Simulation summary

Calculations on CsNiPaSe3 [P2_1/m] with r²SCAN+rVV10 yield a quadrupole coupling size (Ni) of 18.5 MHz and a highest NQR line (Ni) of 10.3 MHz.
With DFT-r2SCAN, we obtain for K2Re3S6 [C2/c] a mean Bader charge (K) of 0.83 e, a mean Bader charge (Re) of 1.00 e and a mean Bader charge (S) of -0.78 e.
Calculations on C20H14O10Zn [P-1] with r²SCAN+rVV10 yield an elastic constant (C45) of -5.2 GPa, an elastic constant (C46) of -1.8 GPa and an elastic constant (C56) of 3.8 GPa.
With DFT-r2SCAN, we obtain for Ca3Pd [Cmcm] a bulk modulus of 26 GPa.
With DFT-r2SCAN, we obtain for Ba8RhAgAu2 [P2/m] a mean Bader basin volume (Ba) of 44.4 Å³, a mean Bader basin volume (Rh) of 48.5 Å³, a mean Bader basin volume (Ag) of 56.4 Å³ and a mean Bader basin volume (Au) of 55.5 Å³.
With r²SCAN+rVV10, we obtain for LiAgCeBr6 [P-31c] an energy above hull of 10 meV/atom, a cohesive energy of 3.46 eV/atom and a density of 4.72 g/cm³.
Calculations on the 193Ir Mössbauer spectrum of RbEuIrH6 [F-43m] with DFT-r2SCAN yield an isomer shift against Ir metal (Ir) of 0.36 mm/s and a quadrupole splitting (Ir) of 0.00 mm/s.
Calculations on Mn5As4 [Cmc21] with DFT-r2SCAN yield a net magnetic moment of 0.4 μB/atom.
With r²SCAN+rVV10, we obtain for In3GaBi [P2_1/m] a reflectance (450 nm) of 79 %, a reflectance (550 nm) of 78 %, a reflectance (633 nm) of 77 % and a reflectance (650 nm) of 77 %.
With DFT-HSE06, we obtain for Ta4Pd3S16 [C2/m] a calculated band gap with spin-orbit coupling of 0.00 eV.
Calculations on YAgIn3 [I4mm] with DFT-r2SCAN yield a field gradient Vzz (Y) of 4.75 ×10²¹ V/m², a field gradient's asymmetry (Y) of 0.00, a field gradient Vzz (Ag) of -2.42 ×10²¹ V/m² and a field gradient's asymmetry (Ag) of 0.00.
With DFT-r2SCAN, we obtain for Rh5Pt4Zn [Pmmm] a unscreened plasma energy of free electrons of 5.11 eV, a least unscreened plasma energy over polarisations of 4.16 eV, a plasmonic quality −ε1/ε2 at 633 nm of 1.0, a sunlight absorbed by an opaque piece of 20 %, a daylight through a 10 nm film of 14 % and a width of hyperbolic range of 0.00 eV.
Calculations on MgCuZn [Imma] with DFT-r2SCAN yield an interband ε2 (3 eV) of 12 and an interband ε2 (5 eV) of 3.4.
With DFT-r2SCAN, we obtain for La3Co4Sn4 [C2/m] a mean Bader charge (La) of 1.48 e, a mean Bader charge (Co) of -0.38 e and a mean Bader charge (Sn) of -0.73 e.
Calculations on La6CoPt2Br3 [C2/m] with r²SCAN+rVV10 yield a sizes of spin moments (with spin-orbit coupling, Co) of 0.30 μB and a net spin moment (with spin-orbit coupling) of 0.52 μB per formula unit.
Calculations on SrPmAgTe3 [P2_1/m] with r²SCAN+rVV10 yield a hole mass (along b) of 0.27 m_e, a hole mass (at 20° from the normal to the bc plane) of 1.5 m_e and a hole mass (at 20° from c) of 6.3 m_e.